Calculations on an Y₃Ir(100) slab in Pnma, orthorhombic (7.2 Å film) with GGA-PBEsol yield a work function of 3.12 eV.
With HSE, we obtain for a HfRuSi(100) slab in Pnma, orthorhombic (9.5 Å film) a work function of 4.78 eV.
With GGA-PBEsol, we obtain for a MgYAl(101̄0) slab in P6₃/mmc, hexagonal (17.4 Å film) a work function of 3.55 eV.
With vdW-DF3-opt1, we obtain for a CaCuIn₂(010) slab in Cmcm, orthorhombic (5.3 Å film) a work function of 3.29 eV.
With r²SCAN, we obtain for a Ti₃PdAl₂(100) slab in Cmmm, orthorhombic (7.6 Å film) a work function of 4.06 eV.
With WC, we obtain for a MgPd₃Au₃(0001) slab in P6₃/m, hexagonal (9.3 Å film) a work function of 5.00 eV.
Calculations on the (100) surface of Ta5Cr in Cmmm (9.2 Å film) with HISS+SOC yield a work function of 4.96 eV.
Calculations on a MnFe₂Ni₃(110) slab in Amm2, orthorhombic (6.1 Å film) with r²SCAN yield a work function of 4.02 eV.
Calculations on an Ir₂Co(100) slab in C2/m, monoclinic (14.0 Å film) with HSE yield a work function of 4.97 eV.
Calculations on a Hf₂VZn(110) slab in P4/mmm, tetragonal (11.6 Å film) with HSE yield a work function of 4.41 eV.
Calculations on a (101) thin film of Sc₃PdGa₂ (about 9 Å thick ({310} on the underlying cubic axes)) with MS-PBEl yield a work function of 3.48 eV.
Calculations on a CaMg₅Ag₂(010) slab in Immm, orthorhombic (13.0 Å film) with GGA-PBEsol yield a work function of 3.36 eV.
Calculations on a Ti₂TaW₂Mo₄(001) slab in C2/m, monoclinic (6.7 Å film) with r2SCAN+SOC yield a work function of 4.62 eV.
Calculations on a BaAuO₂(112̄0) slab in R3̄m, rhombohedral (10.4 Å film) with SG4 yield a work function of 4.26 eV.
With r²SCAN, we obtain for the (100) surface of TaAu5 in C2/m (6.0 Å film) a work function of 4.42 eV.
Calculations on a Ca₃Ir₂Ge₄(010) slab in C2/m, monoclinic (8.6 Å film) with vdW-DF3-opt2 yield a work function of 4.17 eV.
Calculations on a (001) thin film of ZrAg₄ (about 14 Å thick ({110} on the underlying cubic axes), with Cd for the outermost Ag) with HSE yield a work function of 3.90 eV.
Calculations on a Ba₃Sr₄(101) slab in I4/mmm, tetragonal (9.5 Å film) with r²SCAN yield a work function of 2.44 eV.
With MS-PBEl, we obtain for a BaNiGe(100) slab in Pnma, orthorhombic (11.7 Å film) a work function of 2.51 eV.
With HSE12s, we obtain for a (001) thin film of YS (about 11 Å thick, with Lu for the outermost Y) (remark: doubtful: this k-mesh is coarse for a metal) a work function of 2.12 eV.
With SG4, we obtain for a RuRh₃(101̄0) slab in P6₃/mmc, hexagonal (9.3 Å film) a work function of 5.02 eV.
With HISS, we obtain for a Ca₄Au₅In(110) slab in P4/mmm, tetragonal (7.6 Å film) a work function of 3.18 eV.
With r2SCAN+SOC, we obtain for a ScGe₂(001) slab in Cmcm, orthorhombic (9.4 Å film) a work function of 4.12 eV.
With BEEF-vdW, we obtain for a BaScAu(100) slab in P4/nmm, tetragonal (12.0 Å film) a work function of 2.78 eV.
Calculations on a BaLa₂Zn₃(110) slab in P4/mmm, tetragonal (5.3 Å film) with GGA-PBEsol yield a work function of 2.76 eV.
With r²SCAN, we obtain for the (010) surface of Ni2SeTe2 in P-1 (10.6 Å film) a work function of 5.04 eV.
Calculations on a Rh₂Co₃Ni(112̄0) slab in P3m1, trigonal (3.9 Å film) with HSE yield a work function of 4.33 eV.
Calculations on a (100) film of SrIn2Bi (about 10 Å thick (on the ordered crystal's own axes), with Tl for the outermost In) with HISS+SOC yield a work function of 3.09 eV.
Calculations on a (111) thin film of TaRh₃ (about 11 Å thick, with Pd for the outermost Rh) with GGA-PBEsol yield a work function of 5.15 eV.
Calculations on a (100) thin film of Fe₄Ni₅ (about 11 Å thick ({110} on the underlying cubic axes), with Mn for the outermost Fe) with r²SCAN yield a work function of 4.10 eV.
With r2SCAN+SOC, we obtain for a (110) thin film of EuIn₄ (about 9 Å thick) a work function of 3.71 eV.
With r2SCAN+SOC, we obtain for a CuAuSn(100) slab in I4/mmm, tetragonal (4.1 Å film) a work function of 4.35 eV.